First-principles data

Task: estimate the r²SCAN+D3(BJ) result for a neutral vacancy on the Hf sublattice in HfZr2SnSe8 (hafnium zirconium tin selenide) in P-3m1 (periodic cell with 48 atoms) (remark: doubtful: the cell, or its vacuum, may be too small for this result).
Answer: average outward movement of the atoms coordinating the defect site 0.238 angstrom and max. displacement of host atoms 1.093 angstrom